Calculated properties

## B4 zinc monoxide, As_Zn center, charge +2, spin 1/2, about C3v symmetry, nucleus: Zn with 4 O at 1.96 to 1.99 Å, 5.63 Å from the atom with the most spin, mean of 3 alike
HSE06 results
remark: this charge is never the stable one; the sign means little, as η is near 1
eQV_zz/h (⁶⁷Zn): -4.29 MHz
asymmetry parameter η: 1